| formula | space group | case | functional | calculated lowest direct band-gap energy E<sub>dir</sub> [eV] | measured |
|---|---|---|---|---|---|
| ZnSnP2 | Aem2 | - | PBEsol | 0.470 | ZnSnP2 (chalcopyrite, I-42d): band gap = 1.45 eV (300 K, direct, undoped) |
| V<sub>2</sub>MoO<sub>8</sub> | Cmm2 | +1.5% uniaxial strain along [100] | PBEsol | 1.219 | - |